Calculated properties

When cubic WSnO₄ is calculated with r²SCAN, the vib. free energy (50 K) is 61 meV atom⁻¹, the vib. free energy (100 K) is 58 meV atom⁻¹, the vib. free energy (200 K) is 42 meV atom⁻¹, the vib. free energy (298 K) is 17 meV atom⁻¹, the vib. free energy (600 K) is -94 meV atom⁻¹ and the vib. free energy (1000 K) is -297 meV atom⁻¹.